DFT results

With Hartree-Fock, we obtain for Ba₂Ca₂SiGeS₈ [Pm, no. 6] (remark: doubtful: it includes the strain energy of another functional's geometry) a ΔE_mix vs. P21/m BaCaGeS₄ and P21/m BaCaSiS₄ of 0.953 meV/atom.